According to TASK, a (110) slab of Mg3AgCu2 (P4/mmm) (film thickness 8.8 Å) has a calculated E_gap of 0.00 eV.